1. Al4AgLa2Ge3 (P-4m2): r2SCAN unscreened free-electron (Drude) plasma energy 3.93 eV, unscreened plasma energy (minimum over polarisation directions) 3.71 eV, lowest-energy plasmon 14.08 eV, −ε1/ε2 at 633 nm 0.37, solar absorptance of an opaque sample 35 %, VLT (10 nm film) 22 %